rhombohedral Zr$_{5}$Sc$_{3}$N$_{8}$ (R-3m), neutral vacancy on the zirconium sublattice (VZr) (site 2 of 3), 32 atoms/cell by r2SCAN+SOC -> DOS near E$_{F}$ (about ±0.4 eV) 0.212 states/eV per atom
orthorhombic Au$_{11}$CuSi$_{2}$ (Immm), intermediate pair by HSE06 -> DOS near E$_{F}$ (about ±0.4 eV) 0.265 states/eV per atom
Hf3ZrC4 (P4/mmm), neutral C vacancy (next to 5 Hf and 1 Zr), 32-atom cell by PBEsol -> DOS near E$_{F}$ (about ±0.4 eV) 0.195 states/eV per atom
orthorhombic Al$_{10}$CuNiMo$_{4}$ (Pmmm), neutral vacancy on the molybdenum sublattice (VMo) (site 2 of 3), 32 atoms/cell by r2SCAN+rVV10 -> DOS near E$_{F}$ (about ±0.4 eV) 0.350 states/eV per atom
trigonal MoW$_{3}$Ta$_{2}$N$_{6}$ (P3m1), neutral tantalum-on-molybdenum antisite (TaMo), 48 atoms/cell by r2SCAN+SOC -> DOS near E$_{F}$ (about ±0.4 eV) 0.533 states/eV per atom
cubic InCu$_{4}$Mg (F-43m), iron incorporated on the copper sublattice (FeCu), 1 out of 16 by r²SCAN -> DOS near E$_{F}$ (about ±0.4 eV) 0.406 states/eV per atom, spin polarization around the Fermi energy -4.88 %, total spin magnetic moment of the cell 2.833 Bohr magnetons, largest on-site spin moment 2.977 Bohr magnetons
hexagonal Al$_{3}$Ir (P6$_{3}$/mmc), mercury incorporated on the aluminum sublattice (HgAl) (3-fold site), 16.7% Hg substitution by PBEsol -> DOS near E$_{F}$ (about ±0.4 eV) 0.224 states/eV per atom
orthorhombic W$_{8}$Ge$_{2}$GaSi$_{13}$ (Imm2), long dopant–dopant distance by r²SCAN -> DOS near E$_{F}$ (about ±0.4 eV) 0.191 states/eV per atom
monoclinic ZnCu$_{3}$ (C2/m), neutral vacancy on the copper sublattice (VCu) (site 2 of 3), 32 atoms/cell by r2SCAN+D3(BJ)-ATM -> DOS near E$_{F}$ (about ±0.4 eV) 0.255 states/eV per atom
La3BiO (R-3m) by HSE12 -> DOS near E$_{F}$ (about ±0.4 eV) 0.809 states/eV per atom
triclinic Ta$_{2}$TiSi$_{4}$Ge$_{2}$ (P1) by LDA -> DOS near E$_{F}$ (about ±0.4 eV) 0.281 states/eV per atom
trigonal Ta$_{2}$ScSr$_{3}$O$_{9}$ (P-3m1) by HSE12s -> DOS near E$_{F}$ (about ±0.4 eV) 0.177 states/eV per atom
tetragonal Al$_{4}$Ga$_{3}$Ba (P4/mmm) by PBEsol -> DOS near E$_{F}$ (about ±0.4 eV) 0.239 states/eV per atom
Ba2Cd (I4/mmm), Al substituting for Cd, 1 in 9 by PBEsol -> DOS near E$_{F}$ (about ±0.4 eV) 0.997 states/eV per atom
trigonal CoRhSrO$_{6}$ (P312), neutral strontium interstitial ($\mathrm{Sr_{i}}$), 27 atoms/cell by optB88-vdW -> DOS near E$_{F}$ (about ±0.4 eV) 0.701 states/eV per atom, spin polarization around the Fermi energy -13.08 %, total spin magnetic moment of the cell 2.554 Bohr magnetons, largest on-site spin moment 0.580 Bohr magnetons
tetragonal GaNi$_{9}$V$_{2}$ (P4/mmm) by GAM -> DOS near E$_{F}$ (about ±0.4 eV) 0.977 states/eV per atom, spin polarization around the Fermi energy 23.03 %
ScRhPtSn (I-4m2), Co substituting for Rh, 1 in 8 by HSE06 -> DOS near E$_{F}$ (about ±0.4 eV) 0.269 states/eV per atom, spin polarization around the Fermi energy 1.51 %, total spin magnetic moment of the cell 1.929 Bohr magnetons, largest on-site spin moment 1.880 Bohr magnetons
TiPd2Zn (I4/mmm), Cd substituting for Zn, 20% Cd by HSE06 (remark: doubtful: the average over energy may be far from the value at the Fermi level itself, and can even change the other way) -> DOS near E$_{F}$ (about ±0.4 eV) 0.428 states/eV per atom
hexagonal Cu$_{4}$Hf$_{3}$Si$_{2}$ (P-62m) by HSE06 -> DOS near E$_{F}$ (about ±0.4 eV) 0.244 states/eV per atom
RhCu3Ga3 (P63/m) by r²SCAN -> DOS near E$_{F}$ (about ±0.4 eV) 0.346 states/eV per atom
trigonal GeSi$_{3}$C$_{3}$Sn (P3m1), phosphorus incorporated on the silicon sublattice (PSi) (site 2 of 6), 5.56% P substitution by SCAN+rVV10 -> DOS near E$_{F}$ (about ±0.4 eV) 0.121 states/eV per atom
tetragonal SnPt$_{3}$La (P4mm) by HSE12s -> DOS near E$_{F}$ (about ±0.4 eV) 0.352 states/eV per atom
orthorhombic AlCd$_{3}$Pt$_{4}$ (Fmmm) by PBEsol -> DOS near E$_{F}$ (about ±0.4 eV) 0.252 states/eV per atom
hexagonal Y$_{4}$ZnC$_{2}$Bi (P-6m2) by SCAN+rVV10 -> DOS near E$_{F}$ (about ±0.4 eV) 0.563 states/eV per atom
VCo3 (Pm-3m), Sb substituting for Co, 1 in 24 by BLYP -> DOS near E$_{F}$ (about ±0.4 eV) 0.950 states/eV per atom
cubic Cu$_{4}$PdTa (F-43m) by MS0 -> DOS near E$_{F}$ (about ±0.4 eV) 0.451 states/eV per atom
tetragonal AlPd$_{6}$Hf (P4/mmm), neutral vacancy on the palladium sublattice (VPd) (next to 2 Al, 2 Hf and 8 Pd), 32 atoms/cell by optPBE-vdW -> DOS near E$_{F}$ (about ±0.4 eV) 0.382 states/eV per atom
Y3IrRhPtZn3 (P3) by optB88-vdW -> DOS near E$_{F}$ (about ±0.4 eV) 0.555 states/eV per atom
Zr2Mo2C3 (R3m), neutral Zr interstitial, 28-atom cell by r²SCAN -> DOS near E$_{F}$ (about ±0.4 eV) 0.389 states/eV per atom
tetragonal In$_{2}$Ni$_{6}$N (P4/mmm), neutral vacancy on the nickel sublattice (VNi) (13-fold site), 36 atoms/cell by PBEsol -> DOS near E$_{F}$ (about ±0.4 eV) 0.768 states/eV per atom
SrMg2Rh2 (I4/mmm), Ca substituting for Mg, 25% Ca by HSE06 -> DOS near E$_{F}$ (about ±0.4 eV) 0.314 states/eV per atom
tetragonal SnIn$_{2}$Rh$_{2}$ (P4/mbm) by r2SCAN+D3(BJ)-ATM -> DOS near E$_{F}$ (about ±0.4 eV) 0.411 states/eV per atom